With ωB97M-V//ωB97X-D3(BJ), we obtain for gaseous BClI (name: chloroiodoboron) a B(2s) character of the attached electron's orbital at the anion's equilibrium geometry of 38 %, a B(2p) character of the attached electron's orbital at the anion's equilibrium geometry of 25 %, an I(5p) character of the attached electron's orbital at the anion's equilibrium geometry of 23 %, a Cl(3p) character of the attached electron's orbital at the anion's equilibrium geometry of 9 %, a portion of the geometry-optimised anion's extra-electron orbital falling outside the shells occupied in the free atoms of 6 % and an RMS orbital radius of the additional electron in the relaxed negative ion of 2.0 angstrom.
With ωB97M-V//ωB97X-D3(BJ), we obtain for gaseous BFCl (name: chlorofluoroboron) a B(2s) character of the attached electron's orbital at the anion's equilibrium geometry of 47 %, a B(2p) character of the attached electron's orbital at the anion's equilibrium geometry of 24 %, a Cl(3p) character of the attached electron's orbital at the anion's equilibrium geometry of 17 %, a F(2p) character of the attached electron's orbital at the anion's equilibrium geometry of 5 %, a portion of the geometry-optimised anion's extra-electron orbital falling outside the shells occupied in the free atoms of 8 % and an RMS orbital radius of the additional electron in the relaxed negative ion of 1.7 angstrom.
With ωB97M-V//ωB97X-D3(BJ), we obtain for gaseous BO (name: boron monoxide) a B(2s) character of the attached electron's orbital at the anion's equilibrium geometry of 62 %, a B(2p) character of the attached electron's orbital at the anion's equilibrium geometry of 24 %, an O(2p) character of the attached electron's orbital at the anion's equilibrium geometry of 6 %, a portion of the geometry-optimised anion's extra-electron orbital falling outside the shells occupied in the free atoms of 8 % and an RMS orbital radius of the additional electron in the relaxed negative ion of 1.4 angstrom.